formula & system & functional & remark & result \\
\hline
freestanding HfO$_2$ membrane with (011) faces and 12 cation layers, derived from the monoclinic P21/c polymorph & no adsorbates & r2SCAN on r2SCAN+rVV10 geometries & not checked against measurements & surface energy (mean of both faces) 1.75 J/m^2; E − E(bulk monoclinic P21/c) 339.5 meV per cation; magnitude of the vacuum-level offset between the two faces 0.00 eV \\
freestanding ZrO$_2$ membrane with (110) faces and 8 cation layers, derived from the monoclinic P21/c polymorph & bare slab subjected to a biaxial strain of -3% & PBEsol on r2SCAN+rVV10 geometries & not checked against measurements & surface energy (mean of both faces, relative to the equally strained crystal) 1.52 J/m^2; E$_{rel}$ (ref. bulk m-phase, P21/c, at zero strain) 486.6 meV per cation; energy of the equally strained parent crystal relative to the unstrained bulk monoclinic (P21/c) phase 56.6 meV per cation; magnitude of the vacuum-level offset between the two faces 0.00 eV \\